Computed values

Crystal  Symmetry  Method  Calculated excess of the smallest direct bandgap over the fundamental bandgap at the DD-RSH-CAM level [eV]
In₂CdSe₄  I4̄2m, tetragonal  DD-RSH-CAM with spin-orbit coupling  0.00
Pa₂Pb₂O₇  Cmmm, orthorhombic  DD-RSH-CAM with spin-orbit coupling  0.76